Computed values

AgCuGa2 (space group Pmm2, No. 25) / BEEF-vdW / energy of formation 0.04 eV/atom
BaGaSi (space group Pmmm) / DFT-PBEsol / energy of formation -0.51 eV/atom
Zn4Cu4As3P (space group I4mm, No. 107) / DFT-r2SCAN / energy of formation -0.06 eV/atom
BaMgAu2Al2 (space group P-3m1, No. 164) / DFT-r2SCAN / energy of formation -0.63 eV/atom
wurtzite HgSe (space group P63mc) / DFT (LDA) (remark: doubtful: it includes the strain energy of another functional's geometry) / energy of formation -0.21 eV/atom; vs experiment: HgSe (sphalerite, F-43m): formation enthalpy -58.6 kJ/mol
In5N3As2 (space group R3m, No. 160) / rev-vdW-DF2 (remark: doubtful: it includes the strain energy of another functional's geometry) / energy of formation 0.13 eV/atom
LaSc2NC2 (space group P-3m1, No. 164) / WC / energy of formation -0.59 eV/atom
ZrSiC2 (space group P63mc, No. 186) / DFT-PBEsol / energy of formation 0.00 eV/atom
Sc2Cd (space group Cmcm, No. 63) / DFT-PBEsol / energy of formation -0.22 eV/atom
Sn3TeS3Se2 (space group P3m1, No. 156) / HSE06+D3(BJ) / energy of formation -0.44 eV/atom
TiOsIrAl (space group F-43m, No. 216) / DFT-PBEsol / energy of formation -0.85 eV/atom
Cd4SeSPo2 (space group I-4, No. 82) / vdW-DF2 / energy of formation -0.49 eV/atom